DFT results

perovskite CaTiO3:Sr,Zr (1 Sr_Ca + 1 Zr_Ti per 8 f.u.), one quasi-random cell, stress-free | DFT-PBEsol (remark: not checked against measurements; the perovskite cell's tilts and polarity may come from its cation order) | energy of formation from the perovskites, 0.875 CaTiO3 + 0.125 SrZrO3 58.4 meV per formula unit